Simulation summary

BaZrCu (space group P4/nmm) by HSE06 => bulk modulus B0 31 GPa
Sc2ZrGa (space group P4/mmm) by SevenNet-l3i5 (machine-learned potential) => bulk modulus B0 56 GPa
ordered Sc0.25Ga0.25Al0.5N (space group Cm) by PBEsol => bulk modulus B0 179 GPa
GaPSSe3 (space group P1) by r2SCAN => bulk modulus B0 23 GPa